First-principles data

HSE06//r2SCAN+rVV10 gives the removal of one surface atom as H2O(g) on TiO2-terminated tetragonal SrTiO3 (001), originally clean, after adsorbing 7.4 HCl per square nanometre (1.21 nm² cell) (remark: not checked against measurements; a rebuilt layer, which a real surface needn't reach; an upper bound) a removal energy (at the easiest site found, with any ligands taken from the surface) of 1.67 eV. r2SCAN+rVV10 predicts that the removal of one surface atom as GaF3(g) on initially bare GaN(10-10), after replacing 4.1 N per nm² by 3 F each (0.99 nm² cell) (remark: not checked against measurements; an upper bound) has a removal energy (at the easiest site found, with any ligands taken from the surface) of 3.17 eV.